Simulation summary

Formula	Case	Theory	Remark	Energy of mixing from CuO and CuS as such sheets [meV/atom]
Cu2SO	sheet	PBE	doubtful: it includes the strain energy of another functional's geometry	156.0